HSE06 hybrid DFT run on diamond cubic Si [Fd-3m], Zn on Si's site next to Zn on Si's site, charge -1, spin 1/2, about C2h symmetry, nucleus: Si with 4 Si at 2.33 to 2.36 Å, 2.33 Å from the atom with the most spin, mean of 4 alike (remark: probably depends on the cell's size; the isotropic part lacks core polarization) finished: smallest-magnitude principal value of the ²⁹Si hyperfine tensor = 1.76 MHz, median-magnitude eigenvalue of A(²⁹Si) = 3.77 MHz, ²⁹Si A-tensor eigenvalue of greatest magnitude = 4.38 MHz
HSE06 hybrid DFT run on wurtzite cadmium sulphide [P6_3mc], P-on-Cd substitution (P_Cd) (remark: this charge state isn't settled) finished: nearest-neighbour P–S distance, charge state +3 = 2.08 Å, P displacement from the ideal lattice site, charge state +3 = 0.01 Å, nearest-neighbour P–S distance, charge state +1 = 2.17 Å, P displacement from the ideal lattice site, charge state +1 = 0.08 Å
transition-state theory on PBEsol with r²SCAN+rVV10's prefactor run on isolated Mo adatom on Ru(0001) with 25% Au in the top layer (remark: not checked against measurements; the added element's arrangement is assumed; the prefactor is assumed, and may be tenfold off) finished: exchange rate per path with a surface atom at 25 °C = 1.2e-26 s⁻¹, exchange rate per path with a surface atom at 100 °C = 7e-19 s⁻¹, exchange rate per path with a surface atom at 250 °C = 5e-10 s⁻¹, exchange rate per path with a surface atom at 400 °C = 4e-05 s⁻¹
rev-vdW-DF2//r²SCAN+rVV10 run on bare TiN(100) slab, reaction [C4H7O]* + Ru(PhEt)(Et-chd) → [C4H7O]Ru(PhEt)* + Et-chd (Ru(PhEt)(Et-chd) = (1-ethyl-1,4-cyclohexadiene)(ethylbenzene)ruthenium) at a full inhibitor layer of butanal (bound by butanal → C4H7O* + ½ H2; 5.6 per nm²), lateral cell area: 1.78 nm² (remark: not checked against measurements; from a constrained structure, not a true saddle; its electronic state is in doubt) finished: activation barrier from the adsorbed state = 5.37 eV
rev-vdW-DF2 run on MoO2Cl2 adsorbed on Mo(110) precovered with 16.9 Si per nm², 1.12 nm² cell (remark: this method missed its lab check on clean surfaces; the surface itself rearranges; the layer rearranges into a higher form than its reference, and a lower one may exist; a ligand has nearly left the adsorbed molecule) finished: binding energy to the surface (negative if bound) = -1.72 eV
B2GP-PLYP-D3(BJ)//ωB97X-D3(BJ) run on the gas-phase dissociation TaEtCl3 → TaEtCl2 + Cl (remark: not checked against measurements; a ground state's spin is unsure) finished: energy required to break the bond at T = 0 K = 4.73 eV
r²SCAN+rVV10 run on a-Si3N4 with 4.3 NH2/nm² and 4.3 NH/nm², reaction [C11H19O2]* + MoCl5 → Cl* + [C11H19O2]MoCl4 at a full inhibitor layer of 2,2,6,6-tetramethyl-3,5-heptanedione (enol) (bound by Hthd + NH2* → C11H19O2* + NH3; 1.7 per nm²), lateral cell area: 1.16 nm² (remark: not checked against measurements; a structure isn't fully relaxed; from a constrained structure, not a true saddle; its edge-sharing tetrahedra may be unusually reactive; one patch of a glass that a learned potential made; the slab has a lower form) finished: ETS − E(separated reactants) = 4.44 eV
r²SCAN+SOC run on La2Zn17 [R-3m], geometry optimized at the r²SCAN level finished: (ρ₀λ)_a, constant mean free path = 22.0 ×10⁻¹⁶ Ω m², ρ₀λ product along c (constant mean free path approximation) = 21.1 ×10⁻¹⁶ Ω m², resistivity-mean free path product ρλ in the constant-λ approximation (from the orientationally averaged conductivity) = 21.7 ×10⁻¹⁶ Ω m²
PBEsol on HSE06 geometries run on 4H-silicon carbide, H-O pair (H_i–O_i), 4H polytype, charge 0, spin 1/2, about C1 symmetry, nucleus: H with 1 C at 1.09 Å, part of the defect, 2.24 Å from the atom with the most spin (remark: this charge is never the stable one) finished: isotropic ¹H HFCC a_iso = -0.94 MHz, ¹H dipolar hyperfine coupling T (A∥ = a_iso + 2T) = 1.25 MHz, net spin within the atom's Voronoi cell = 0.010 electrons
r²SCAN+rVV10 run on otherwise hydrogen-covered silicon (001)-(2×1) surface, reaction Si2H6(g) → SiH3* + SiH3* (dissociative adsorption) at the two atoms of one dimer (bare Ge and bare Ge), 2.36 nm² slab cell finished: product Si–Ge distance for the shorter of the two bonds formed in the reaction = 2.37 Å, newly formed Si-Ge bond length in the product (longer of two) = 2.37 Å
RPBE//rev-vdW-DF2 run on the reaction SiCl2F* → SiCl2* + F* on Si-terminated TaSi2(10-12) (remark: not checked against measurements) finished: reaction energy E_rxn, non-interacting separate adsorbates = 0.17 eV
optB88-vdW//r²SCAN+rVV10 run on amorphous SiO2 with 4.1 OH per nm², reaction BuSH → SBu* + H* (by S-H scission, opening one of the surface's Si-O bonds; BuSH = butanethiol), 1.45 nm² cell (remark: not checked against measurements; one patch of a glass that a learned potential made; the slab has a lower form) finished: energy of the adsorbed products relative to the separated reactants = -0.44 eV